We ran DD-r²SCAN on Si on Ga's site next to a vacancy of Ga in zinc-blende GaP [F-43m] (in its lowest form at each charge) (remark: not checked against measurements) and found that its charge-state transition level (-/2-) referenced to the VBM is 0.93 eV, its pressure coefficient of ε(-1/-2) − E_V is -9 meV/GPa and its ∂(E_CBM − ε(-1/-2))/∂P is -8 meV/GPa.
We ran HSE06 on a substitutional Na impurity at the Al site (Na_{Al}) in ordered Ga₀.₇₅Al₀.₂₅P [P-43m, cubic] (alloy with ordered site occupancies) and found that its charge-state transition level (0/-) referenced to the VBM is 0.49 eV, its charge-state transition level (0/-) under the CBM is 1.80 eV, its charge-state transition level (-/2-) referenced to the VBM is 0.82 eV and its charge-state transition level (-/2-) under the CBM is 1.46 eV.
We ran r²SCAN with HSE06 band edges on an interstitial C atom (Cᵢ) in monoclinic ZrO₂ (remark: a lower state may be missing; the host's gap may be too narrow) and found that its charge-state transition level (+/2-) referenced to the VBM is 3.53 eV and its charge-state transition level (+/2-) under the CBM is 1.67 eV.
We ran DD-r²SCAN on Mo on In's site next to a vacancy of In in bixbyite In2O3 [Ia-3] (on the In site with 6 O neighbours at a mean 2.19 Å and the In site with 6 O neighbours at a mean 2.19 Å, net spin 1 μB at charge +3 and 0 μB at charge +2) (remark: one charge is never the lowest (negative U)) and found that its charge-state transition level (3+/2+) referenced to the VBM is 1.88 eV and its charge-state transition level (3+/2+) under the CBM is 1.64 eV.
We ran r²SCAN with HSE06 band edges on Pd on Al's site in InAl3As4 [P-43m] (an ordered alloy) (remark: less sure for a partly filled d or f shell; may be too deep) and found that its charge-state transition level (+/0) referenced to the VBM is 0.51 eV, its charge-state transition level (+/0) under the CBM is 1.64 eV, its charge-state transition level (0/-) referenced to the VBM is 0.92 eV and its charge-state transition level (0/-) under the CBM is 1.23 eV.
We ran HSE06 on r²SCAN geometries on an Ti atom inserted into amorphous LaAlO₃ (lowest-energy site per supercell, averaged over supercells) (remark: not checked against measurements; a learned potential made the glass; charge or spin leaves the guest in some cells) and found that its charge-state transition level (2+/+) referenced to the VBM is 4.26 eV and its charge-state transition level (+/0) referenced to the VBM is 4.93 eV.
When Ca on Ga's site in GaAl7N8 [Cm] (an ordered alloy) is calculated with HSE06 (remark: a lower state may be missing; the host's gap may be too narrow; not checked against measurements), the charge-state transition level (+/0) referenced to the VBM is 0.39 eV, the charge-state transition level (+/0) under the CBM is 4.84 eV, the charge-state transition level (0/-) referenced to the VBM is 1.02 eV and the charge-state transition level (0/-) under the CBM is 4.21 eV.
When antisite As on the Ga sublattice paired with a substitutional Zn impurity at the Ga site (As_{Ga}–Zn_{Ga}) in zinc-blende GaAs [F-43m, cubic] (ground-state configuration in each charge state) is calculated with HSE06, the charge-state transition level (0/-) referenced to the VBM is 1.07 eV, the pressure coefficient of ε(0/-1) − E_V is 23 meV/GPa and the ∂(E_CBM − ε(0/-1))/∂P is 94 meV/GPa.
We ran G₀W₀@r²SCAN + r²SCAN relaxation energies on an interstitial Ta atom (Taᵢ) in hafnon (HfSiO₄) (remark: a lower state may be missing; spin-orbit coupling matters here, and is left out; less sure for a partly filled d or f shell; the host's gap may be too narrow; not converged with the cell's size; not checked against measurements) and found that its charge-state transition level (2+/+) referenced to the VBM is 5.13 eV and its charge-state transition level (-/2-) referenced to the VBM is 6.65 eV.
When a substitutional Be impurity at the Si site paired with a substitutional Be impurity at the Si site (Be_{Si}–Be_{Si}) in 4H-SiC [P6₃mc, hexagonal] (ground-state configuration in each charge state) is calculated with HSE06 (remark: not checked against measurements), the charge-state transition level (0/-) referenced to the VBM is 0.31 eV, the pressure coefficient of ε(0/-1) − E_V is 2 meV/GPa and the ∂(E_CBM − ε(0/-1))/∂P is 1 meV/GPa.
When a substitutional N impurity at the O site paired with a substitutional Y impurity at the Ge site (N_{O}–Y_{Ge}) in α-quartz GeO₂ [P3₁21, trigonal] (ground-state configuration in each charge state) is calculated with HSE06 (remark: the pair may not be bound; not checked against measurements), the charge-state transition level (-/2-) referenced to the VBM is 3.62 eV.
When Si on N's site next to interstitial H in beta-Si3N4 [P63/m] (on the N site with 3 Si neighbours at a mean 1.74 Å, net spin 1 μB at charge -1 and 0 μB at charge -2, in a metastable form at charge -2) is calculated with HISS (remark: one charge is never the lowest (negative U); the pair isn't bound at some charges; this method missed its lab check), the charge-state transition level (-/2-) referenced to the VBM is 5.19 eV and the charge-state transition level (-/2-) under the CBM is 1.44 eV.
When a substitutional Gd impurity at the C site (Gd_{C}) in Si₂CN₄ [Aea2, orthorhombic] is calculated with G₀W₀@r²SCAN + r²SCAN relaxation energies (remark: an unsure finite-size correction; the host's gap may be too narrow; a doubtful quasiparticle; not converged with the cell's size; not checked against measurements; 4f levels left out), the charge-state transition level (3+/2+) referenced to the VBM is 1.71 eV.
When a substitutional C impurity at the N site paired with the Al vacancy (C_{N}–V_{Al}) in 2H-AlN (net spin moment: 0 μB for charge +2, 1 μB for charge +1) is calculated with r2SCAN (remark: it has rearranged away from the named sites; the same atoms are lower as another defect; one charge is never the lowest (negative U); an unsure charge correction; this method missed its lab check), the charge-state transition level (2+/+) referenced to the VBM is 2.14 eV and the charge-state transition level (2+/+) under the CBM is 2.76 eV.
We ran HSE06 on Sr on Zr's site in HfZrO4 [P21] (an ordered alloy) (remark: the carriers may be the host's own; a charge may not be stable; the host's gap may be too narrow) and found that its charge-state transition level (2+/0) referenced to the VBM is 0.74 eV and its charge-state transition level (2+/0) under the CBM is 5.00 eV.
We ran HSE06 on a substitutional Zr impurity at the Ga site paired with the O self-interstitial (Zr_{Ga}–Oᵢ) in β-Ga₂O₃ [C2/m, monoclinic] (ground-state configuration in each charge state) (remark: the pair may not be bound; not checked against measurements) and found that its charge-state transition level (2+/+) referenced to the VBM is 0.88 eV, its pressure coefficient of ε(+2/+1) − E_V is -5 meV/GPa and its ∂(E_CBM − ε(+2/+1))/∂P is 52 meV/GPa.
When an interstitial Ag atom in a-SiO₂ with an OH:Si ratio of 1:6 (lowest-energy site per supercell, averaged over supercells) is calculated with r²SCAN+rVV10 on r²SCAN geometries (remark: not checked against measurements; the glass is a bond-switching model), the charge-state transition level (+/-) referenced to the VBM is 4.24 eV.
When a substitutional P impurity at the Mg site (P_{Mg}) in ordered Mg₀.₇₅Cd₀.₂₅Te [P-43m, cubic] (alloy with ordered site occupancies) is calculated with G₀W₀@r²SCAN + r²SCAN+rVV10 relaxation energies (remark: spin-orbit coupling matters here, and is left out; a charge may not be stable; the host's gap may be too narrow; not converged with the cell's size; not checked against measurements), the charge-state transition level (2+/+) referenced to the VBM is 0.50 eV and the charge-state transition level (-/2-) referenced to the VBM is 2.94 eV.
We ran HISS on the Te self-interstitial (Teᵢ) in zinc-blende CdTe (net spin moment: 1 μB for charge +1, 0 μB for charge 0) (remark: this method missed its lab check) and found that its charge-state transition level (+/0) referenced to the VBM is 0.41 eV and its charge-state transition level (+/0) under the CBM is 1.44 eV.
When a substitutional Sn impurity at the Ba site (Sn_{Ba}) in rhombohedral BaTiO₃ is calculated with DD-RSH-CAM, the charge-state transition level (2+/0) referenced to the VBM is 2.44 eV and the charge-state transition level (2+/0) under the CBM is 2.75 eV.
When a substitutional Ru impurity at the Ga site (Ru_{Ga}) in ordered Ga₀.₈₇₅Al₀.₁₂₅As [F-43m, cubic] (ordered compound, not a random alloy, Wyckoff site 4a, 4 × As at d_avg = 2.46 Å) is calculated with DD-RSH-CAM (remark: spin-orbit coupling matters here, and is left out; less sure for a partly filled d or f shell; a charge may not be stable), the charge-state transition level (0/-) referenced to the VBM is 1.42 eV, the charge-state transition level (0/-) under the CBM is 0.28 eV, the charge-state transition level (-/2-) referenced to the VBM is 1.55 eV and the charge-state transition level (-/2-) under the CBM is 0.16 eV.
When an interstitial H atom (Hᵢ) in cubic BAs [F-43m, cubic] (μ_tot(q = 0) = 1 μB, μ_tot(q = -1) = 0 μB, q = -1 in a metastable atomic configuration) is calculated with DD-r²SCAN, the charge-state transition level (0/-) referenced to the VBM is 1.55 eV and the charge-state transition level (0/-) under the CBM is 0.34 eV.
We ran DD-r²SCAN on a substitutional Hf impurity at the Al site paired with the La vacancy (Hf_{Al}–V_{La}) in rhombohedral LaAlO₃ (ground-state configuration in each charge state) (remark: not checked against measurements) and found that its charge-state transition level (-/2-) referenced to the VBM is 1.17 eV.
When a substitutional Ge impurity at the Zn site (Ge_{Zn}) in zinc-blende ZnSe (net spin moment: 0 μB for charge +2, 1 μB for charge +1) is calculated with r2SCAN (remark: this method missed its lab check), the charge-state transition level (2+/+) referenced to the VBM is 0.66 eV and the charge-state transition level (2+/+) under the CBM is 1.21 eV.